LuGa2AlO6 [R3], Zn substituting for Al, 1 in 4; PBEsol; a: 5.117 Å; c-axis length: 13.66 Å; doped-site bond distance d_avg, averaged over the 6 nearest neighbours: 2.055 Å; atomic volume change ΔΩ/Ω0: 1.581 %
WNb2CN2 [#38]; PBEsol; a: 2.848 Å; b: 2.936 Å; c-axis length: 15.21 Å
VReSi4 [C2/m]; PBE; a: 8.349 Å; b: 3.165 Å; c-axis length: 6.367 Å; ρ: 7.458 g/cm³; average nearest-neighbor distance ⟨dNN⟩: 2.549 Å; conventional unit-cell parameter β: 112.3 deg
ZrTiGe2Si2 [P2], Hf substituting for Ti (10-fold site), 16.7% Hf; PBE; a: 5.082 Å; b: 8.713 Å; c-axis length: 5.148 Å; doped-site bond distance d_avg, averaged over the 10 nearest neighbours: 2.852 Å; atomic volume change ΔΩ/Ω0: 0.959 %
TaMoS4 [P-3m1], Sb substituting for Ta, 1 in 6; PBE+D3(BJ); a: 3.251 Å; c-axis length: 24.04 Å; doped-site bond distance d_avg, averaged over the 6 nearest neighbours: 2.621 Å; atomic volume change ΔΩ/Ω0: 1.468 %
Al8Se7S [#156]; PBE+D3(BJ); a: 3.711 Å; c-axis length: 32.35 Å
Hf2Se3Te [P-3m1], N substituting for Se (site 1 of 3), 16.7% N; PBE+D3(BJ); a: 3.618 Å; c-axis length: 24.12 Å; doped-site bond distance d_avg, averaged over the 3 nearest neighbours: 2.156 Å; atomic volume change ΔΩ/Ω0: -9.744 %
GaInN2 [#156], under +1.5% of biaxial strain in the (0001) plane (on the ordered crystal's own axes); PBEsol; a: 3.404 Å; c-axis length: 10.90 Å
Sn2S3Se [#156], point defect I_{S} (site 1 of 3), 16.7% I; PBE+D3(BJ); a: 3.771 Å; c-axis length: 12.04 Å; doped-site bond distance d_avg, averaged over the 3 nearest neighbours: 3.098 Å; atomic volume change ΔΩ/Ω0: 6.162 %
Al5Cu4Ir [#83]; PBEsol; a: 6.587 Å; c-axis length: 2.985 Å
ZrHf2Se6 [#164], point defect Cl_{Se} (site 2 of 3), 1 in 24; PBE+D3(BJ); a: 3.718 Å; c-axis length: 18.22 Å; doped-site bond distance d_avg, averaged over the 3 nearest neighbours: 2.677 Å; atomic volume change ΔΩ/Ω0: -0.473 %
SnGeSb2Te5 [#8], point defect Br_{Te} (site 2 of 5), 1 in 20; r2SCAN; a: 13.72 Å; b: 6.215 Å; c-axis length: 9.738 Å; doped-site bond distance d_avg, averaged over the 4 nearest neighbours: 3.166 Å; atomic volume change ΔΩ/Ω0: 0.381 %
Al3InN3As [#156], under +3% of biaxial strain in the (0001) plane (on the ordered crystal's own axes); PBEsol; a: 3.481 Å; c-axis length: 11.25 Å
Sn2SSe [#166]; PBEsol; a: 4.131 Å; c-axis length: 20.17 Å; ρ: 5.824 g/cm³; average nearest-neighbor distance ⟨dNN⟩: 2.898 Å; shortest interatomic distance d_min: 2.877 Å
SnInTi6 [#187]; PBEsol; a: 5.836 Å; c-axis length: 4.719 Å; ρ: 6.212 g/cm³; average nearest-neighbor distance ⟨dNN⟩: 2.887 Å; Sn–neighbour distance averaged over the 12 closest atoms: 2.913 Å
WTaS3Se [#156], point defect Sb_{Se}, 1 in 4; r2SCAN+D3(BJ); a: 3.291 Å; c-axis length: 12.51 Å; doped-site bond distance d_avg, averaged over the 3 nearest neighbours: 2.771 Å; atomic volume change ΔΩ/Ω0: 1.366 %
SnInAg6 [#25]; PBE; a: 3.049 Å; b: 9.564 Å; c-axis length: 5.437 Å
Cd2SSe [#156]; PBEsol; a: 4.219 Å; c-axis length: 6.887 Å
TiTaNbC3 [I4mm]; PBEsol; a: 3.115 Å; c-axis length: 13.19 Å
Al5Ga3As8 [#156]; PBE; a: 4.054 Å; c-axis length: 26.67 Å
trigonal Se [P3221]; PBE+D3(BJ); a: 4.039 Å; c-axis length: 5.135 Å; ρ: 5.422 g/cm³; average nearest-neighbor distance ⟨dNN⟩: 2.445 Å; Se–neighbour distance averaged over the 2 closest atoms: 2.445 Å; vs observed: a = 4.364, c = 4.959 Å (gray, hexagonal), density 4.81 g/cm³ (gray (metallic), hexagonal, 293 K)
SiGe [P1]; PBEsol; a: 5.166 Å; b: 7.569 Å; c-axis length: 14.57 Å
Cu3Ni2Co [#156], point defect Ga_{Ni} (next to 6 Cu and 6 Ni), 25% Ga; PBEsol; a: 2.515 Å; c-axis length: 12.29 Å; doped-site bond distance d_avg, averaged over the 12 nearest neighbours: 2.573 Å; atomic volume change ΔΩ/Ω0: 3.766 %
Ti2N2O [#36]; r2SCAN; a: 10.06 Å; b: 6.018 Å; c-axis length: 5.424 Å
calcium subnitride [#166], point defect C_{N}, 14.3% C; PBEsol; a: 3.595 Å; c-axis length: 19.19 Å; doped-site bond distance d_avg, averaged over the 6 nearest neighbours: 2.455 Å; atomic volume change ΔΩ/Ω0: 2.895 %
gallium(III) antimonide-I, point defect Sn_{Ga}, 6.25% Sn; PBE; a: 6.261 Å; doped-site bond distance d_avg, averaged over the 4 nearest neighbours: 2.878 Å; atomic volume change ΔΩ/Ω0: 2.223 %
GaInPAs [#115], point defect Mg_{Ga}, under +1.5% of biaxial strain in the (001) plane (on the ordered crystal's own axes), 1 in 8; PBEsol; a: 4.130 Å; c-axis length: 11.49 Å; doped-site bond distance d_avg, averaged over the 4 nearest neighbours: 2.544 Å; atomic volume change ΔΩ/Ω0: 0.869 %
cubic aluminium arsenide, point defect Zn_{Al}, 3.7% Zn; PBE; a: 5.736 Å; doped-site bond distance d_avg, averaged over the 4 nearest neighbours: 2.477 Å; atomic volume change ΔΩ/Ω0: -0.025 %
AlTi4C2Sb [#187], point defect Sn_{Al}, 1 in 4; PBEsol; a: 3.126 Å; c-axis length: 13.43 Å; doped-site bond distance d_avg, averaged over the 12 nearest neighbours: 3.014 Å; atomic volume change ΔΩ/Ω0: 0.691 %
AlGa2N3 [#186], point defect Si_{Ga} (site 1 of 2), 1 in 12; PBE; a: 3.187 Å; c-axis length: 15.53 Å; doped-site bond distance d_avg, averaged over the 4 nearest neighbours: 1.790 Å; atomic volume change ΔΩ/Ω0: -0.025 %
Al2CS [#160], point defect As_{C}, under -2% of biaxial strain in the (0001) plane (on the ordered crystal's own axes), 1 in 7; PBE; a: 3.386 Å; c-axis length: 18.62 Å; doped-site bond distance d_avg, averaged over the 4 nearest neighbours: 2.361 Å; atomic volume change ΔΩ/Ω0: 1.257 %
Sc4YN5 [#12]; PBE; a: 10.78 Å; b: 3.249 Å; c-axis length: 7.972 Å